gaseous SO2I2, name: diiododioxosulfur; ωB97X-D3(BJ); S–O distance (center to ligand): 1.426 angstrom; S–I distance (center to ligand): 2.399 angstrom; I-S-I bond angle: 102 °; I–S–O interatomic angle: 108 °; O-S-O bond angle: 122 °
gaseous SO2Br2⁺, doublet, cation of: dibromodioxosulfur; ωB97X-D3(BJ); S–O distance (center to ligand): 1.404 angstrom; S–Br distance (center to ligand): 2.233 angstrom; Br-S-Br bond angle: 79 °; Br–S–O interatomic angle: 110 °; O-S-O bond angle: 128 °
gaseous SO2, name: sulfur dioxide; ωB97X-D3(BJ); S–O distance (center to ligand): 1.430 angstrom; O-S-O bond angle: 119 °
gaseous S(O)H2, name: dihydridooxosulfur; ωB97X-D3(BJ); d(S–O): 1.479 angstrom; S–H distance (center to ligand): 1.374 angstrom; H-S-H bond angle: 88 °; H–S–O interatomic angle: 109 °
gaseous SOF2⁺, doublet, cation of: thionyl fluoride; ωB97X-D3(BJ); d(S–O): 1.417 angstrom; S–F distance (center to ligand): 1.509 angstrom; F-S-F bond angle: 100 °; F–S–O interatomic angle: 114 °
gaseous SOF⁺, singlet, cation of: fluorooxosulfur; ωB97X-D3(BJ); d(S–O): 1.393 angstrom; d(S–F): 1.509 angstrom; F–S–O interatomic angle: 112 °
gaseous SO2F, name: fluorodioxosulfur; ωB97X-D3(BJ); S–O distance (center to ligand): 1.433 angstrom; d(S–F): 1.584 angstrom; F–S–O interatomic angle: 107 °; O-S-O bond angle: 123 °